Calculations on wurtzite-derived MgGeN₂ with r²SCAN yield a Bader volume averaged over Mg sites of 5.2 Å³, a Bader volume averaged over Ge sites of 8.8 Å³ and a Bader volume averaged over N sites of 16.4 Å³.
Calculations on Ag₂Cu(SeO₃)₂ (space group C2/m) with r2SCAN+U+rVV10 yield a Bader volume averaged over Ag sites of 19.8 Å³, a Bader volume averaged over Cu sites of 12.7 Å³, a Bader volume averaged over Se sites of 16.2 Å³ and a Bader volume averaged over O sites of 12.8 Å³.
Calculations on CuSnAs₂ (space group Pmn2₁) with r²SCAN yield a Bader volume averaged over Cu sites of 15.7 Å³, a Bader volume averaged over Sn sites of 25.0 Å³ and a Bader volume averaged over As sites of 27.1 Å³.
With r²SCAN, we obtain for Cd3TeO6 (space group P21/c) a Bader volume averaged over Cd sites of 14.1 Å³, a Bader volume averaged over Te sites of 8.5 Å³ and a Bader volume averaged over O sites of 12.5 Å³.
With r²SCAN, we obtain for ordered Cs₀.₅Rb₀.₅Au (space group Amm2) a Bader volume averaged over Cs sites of 39.7 Å³, a Bader volume averaged over Rb sites of 30.9 Å³ and a Bader volume averaged over Au sites of 40.7 Å³.
With r2SCAN+U, we obtain for BaPuF6 (space group R-3m) a Bader volume averaged over Ba sites of 26.6 Å³, a Bader volume averaged over Pu sites of 16.6 Å³ and a Bader volume averaged over F sites of 18.5 Å³.
Calculations on Cs₃AgMg₂Cl₈ (space group P3̄m1) with r2SCAN+rVV10 yield a Bader volume averaged over Cs sites of 38.4 Å³, a Bader volume averaged over Ag sites of 19.1 Å³, a Bader volume averaged over Mg sites of 5.9 Å³ and a Bader volume averaged over Cl sites of 35.8 Å³.
Calculations on AgScS2 (space group C2/m) with r²SCAN yield a Bader volume averaged over Ag sites of 22.1 Å³, a Bader volume averaged over Sc sites of 10.0 Å³ and a Bader volume averaged over S sites of 26.2 Å³.
Calculations on Sc₃PdAl₃Ge₂ (space group P6̄2m) with r²SCAN yield a Bader volume averaged over Sc sites of 11.7 Å³, a Bader volume averaged over Pd sites of 31.7 Å³, a Bader volume averaged over Al sites of 10.4 Å³ and a Bader volume averaged over Ge sites of 29.6 Å³.
Calculations on ferrotantalite (FeTa₂O₆) with r2SCAN+U yield a Bader volume averaged over Fe sites of 9.5 Å³, a Bader volume averaged over Ta sites of 9.3 Å³ and a Bader volume averaged over O sites of 12.7 Å³.
With r²SCAN, we obtain for Na₂SnSiO₄(CO₃) (space group P2₁/m) a Bader volume averaged over Na sites of 8.8 Å³, a Bader volume averaged over Sn sites of 10.2 Å³, a Bader volume averaged over Si sites of 2.8 Å³, a Bader volume averaged over C sites of 3.5 Å³ and a Bader volume averaged over O sites of 16.9 Å³.
With r²SCAN, we obtain for BiCdNpO6 (space group P-31c) a Bader volume averaged over Bi sites of 18.0 Å³, a Bader volume averaged over Cd sites of 14.7 Å³, a Bader volume averaged over Np sites of 13.2 Å³ and a Bader volume averaged over O sites of 14.7 Å³.
Calculations on Nb₄Mo₂Ga₃C₃ (space group C2/c) with r²SCAN yield a Bader volume averaged over Nb sites of 13.5 Å³, a Bader volume averaged over Mo sites of 14.3 Å³, a Bader volume averaged over Ga sites of 18.2 Å³ and a Bader volume averaged over C sites of 10.4 Å³.
Calculations on KYb(NH₂)₄ (space group C2/c) with r²SCAN yield a Bader volume averaged over K sites of 20.9 Å³, a Bader volume averaged over Yb sites of 13.3 Å³, a Bader volume averaged over N sites of 18.6 Å³ and a Bader volume averaged over H sites of 5.1 Å³.
Calculations on Ce2C3 (space group I-43d) with r²SCAN yield a Bader volume averaged over Ce sites of 18.6 Å³ and a Bader volume averaged over C sites of 12.3 Å³.
Calculations on Ca₂NbPt₃Ge₄ (space group P4̄m2) with r²SCAN yield a Bader volume averaged over Ca sites of 13.6 Å³, a Bader volume averaged over Nb sites of 16.3 Å³, a Bader volume averaged over Pt sites of 25.2 Å³ and a Bader volume averaged over Ge sites of 18.0 Å³.